Calculated properties

Ga3N2As in I-4m2, #119; GGA-PBEsol; density of states within about 0.2 eV of the Fermi level: 0.095 states/eV per atom
Ta2NbC3 in P-62m, #189; r²SCAN; density of states within about 0.2 eV of the Fermi level: 0.550 states/eV per atom
WN in P6_3/mmc, #194; GGA-PBEsol; density of states within about 0.2 eV of the Fermi level: 0.304 states/eV per atom; energy relative to the P63mc structure: -2.41 meV/atom
Pd3CoB4 in Pm, #6, keeping the Fe3CoB4 lattice; r²SCAN; density of states within about 0.2 eV of the Fermi level: 0.380 states/eV per atom
TaMo in Cmmm, #65, shear strain of +1.2% between the [100] and [010] directions; LDA; density of states within about 0.2 eV of the Fermi level: 0.642 states/eV per atom; mean Fermi velocity: 7.225 10⁵ m/s; energy relative to the unstrained cell: 0.401 meV/atom; shear stress: 0.654 GPa
TaWTe4, 2D slab; LDA; density of states within about 0.2 eV of the Fermi level: 0.679 states/eV per atom
body-centered cubic Ag; r²SCAN (remark: doubtful); density of states within about 0.2 eV of the Fermi level: 0.272 states/eV per atom
GaSb3Te6 in Cm, #8; LDA (remark: doubtful); density of states within about 0.2 eV of the Fermi level: 0.123 states/eV per atom
Nb3CN in R3m, #160; GGA-PBEsol; density of states within about 0.2 eV of the Fermi level: 0.542 states/eV per atom; Drude plasma energy (mean over directions): 5.277 eV; Drude plasma energy (in the basal plane): 5.258 eV; Drude plasma energy (along c): 5.317 eV; resistivity times mean free path, ρλ (mean over directions): 8.701 10⁻¹⁶ Ω m²; resistivity times mean free path, ρλ (in the basal plane): 8.415 10⁻¹⁶ Ω m²
Y2AlSi2 in Immm, #71, (001) biaxial strain, ε = +1.5%; GGA-PBE; density of states within about 0.2 eV of the Fermi level: 0.482 states/eV per atom
HgMgS2 in P4/mmm; GGA-PBEsol; density of states within about 0.2 eV of the Fermi level: 0.216 states/eV per atom; mean Fermi velocity: 5.864 10⁵ m/s
orthorhombic PtSi, (001) biaxial strain, ε = +2%; GGA-PBEsol; density of states within about 0.2 eV of the Fermi level: 0.241 states/eV per atom